First-principles data

- Al2SiO5 (Imm2, orthorhombic): r2SCAN, harmonic softest optical mode frequency at the Γ point (r2SCAN, negative for an unstable mode) 190 1/cm, ω_max(Γ) (r2SCAN, no LO-TO splitting) 1035 1/cm, lowest r2SCAN vibrational frequency among modes that double the unit cell (negative for an imaginary mode) 24 1/cm, frequency of the most unstable phonon mode from r2SCAN (negative, or 0 if all modes are stable) 0 1/cm, highest r2SCAN phonon frequency 1097 1/cm, first moment of the normalized r2SCAN phonon density of states 527 1/cm
- Li2Zr2TaN5 (lithium zirconium tantalum nitride) (C2/m, monoclinic): DFT-r2SCAN magnetic moment per atom 0.00 Bohr magnetons per atom
- BCN (P2/m): DFT-r2SCAN density ρ 3.50 g/cm3, decomposition energy (negative if stable) 167 meV/atom [measured: BCN (hexagonal): density 2.237 g/cm³ (powder, X-ray density, sample 2 of 3, X-ray diffraction)]
- Sn2PO4F (P21/c, monoclinic): r2SCAN+rVV10 computed direct band gap 3.71 eV
- intermetallic Pr2Co2Al (Immm, orthorhombic): DFT-r2SCAN (remark: 4f moments left out) magnetic moment per atom 0.47 Bohr magnetons per atom
- VSn2O4F (Pbca, orthorhombic): r2SCAN+rVV10 density ρ 5.74 g/cm3, decomposition energy (negative if stable) 35 meV/atom, cohesive energy (E_coh) 5.21 eV per atom
- intermetallic NaPd2 (Fd-3m, cubic): DFT-r2SCAN density ρ 7.37 g/cm3, cohesive energy (E_coh) 3.27 eV per atom, DOS at E_F 0.505 per eV per atom
- V2Pd4Au (C2/m): DFT-r2SCAN mean atomic volume 14.9 Å³/atom
- intermetallic Cs8AuIn8Ga3 (R-3c, rhombohedral): r2SCAN+rVV10 mean atomic volume 40.8 Å³/atom
- B3AsO6 (R3, rhombohedral): diffusion Monte Carlo on cohesion (with LDA's fixed nodes) atomisation energy per atom calculated with diffusion QMC 6.04 eV per atom
- Mn2NbSi (manganese niobium silicide) (Fm-3m, cubic): DFT-r2SCAN mean atomic volume 14.0 Å³/atom
- Li4HgNiO3 (lithium mercury nickel oxide) (P4/mmm, tetragonal): DFT-r2SCAN magnetic moment per atom 0.00 Bohr magnetons per atom
- ZrS3 (zirconium sulfide) (P21/m, monoclinic): r2SCAN+rVV10 rigidity modulus 26 GPa, modulus of elasticity 65 GPa
- intermetallic Fe2Ni (I4/mmm, tetragonal): DFT-r2SCAN enthalpy of formation -0.02 eV per atom
- Mn2Fe2O5 (manganese iron oxide) (P3m1, trigonal): r2SCAN+U+rVV10 rigidity modulus 43 GPa, modulus of elasticity 113 GPa
- Sr4Mg3Zn5P8 (P3m1): LAK magnetic moment per atom 0.00 Bohr magnetons per atom